Computed values

Calculations on the reaction Ru(CH2CHCHCH2)(PhEt)* → Ru(CH2CHCHCH2)* + PhEt* on Ru(0001) precovered with 0.6 PhEt per nm² (1.59 nm² cell, PhEt: ethylbenzene) with r2SCAN+rVV10//rev-vdW-DF2 (remark: the same calculation in rev-vdW-DF2 missed its lab check on clean surfaces' barriers; the clean surface was searched harder than the layer; the top lies below the separated reactants or products) yield a transition-state energy relative to that on the clean surface, both referenced to the gas phase of 0.21 eV.
With transition-state theory on r2SCAN+rVV10 with PBEsol's prefactor, we obtain for a single Zr adatom at a close-packed step of Ta(110) (remark: this method missed its lab check on barriers; the slab's magnetism may be an artefact; the prefactor is assumed, and may be tenfold off) an interlayer mass-transport rate per path, exchange mechanism, downward, at 25 °C of 570 s⁻¹, an interlayer mass-transport rate per path, exchange mechanism, downward, at 100 °C of 46000 s⁻¹, an interlayer mass-transport rate per path, exchange mechanism, downward, at 250 °C of 6.7e+06 s⁻¹ and an interlayer mass-transport rate per path, exchange mechanism, downward, at 400 °C of 1.1e+08 s⁻¹.